First-principles data

Crystal & Space group & Theory & Calculated band gap [eV] \\
\hline
calcium lutetium oxide Ca4Lu2O7 & R-3m, rhombohedral & HSE06 & 5.29 \\
Ca3CrO5 & P4/nmm & r²SCAN+U & 1.98 \\
Cu1 Li1 S4 Sn1 Zn1 & I-4, tetragonal & r²SCAN+rVV10 & 1.06 \\
Pd1 Pt1 Sb2 Se2 & Pca21, orthorhombic & r²SCAN+rVV10 & 0.00 \\
cesium hafnium zirconium nitride CsHf8Zr4N16 & R-3m, rhombohedral & GGA-PBEsol & 0.00 \\
ordered Cs0.5Rb0.5CO2 & P21/c, monoclinic & HSE06 & 5.95 \\
Bi2SeS2 & P21/m & r²SCAN+D4 & 1.31 \\
RbMgBO3 & P213 & r²SCAN & 5.14 \\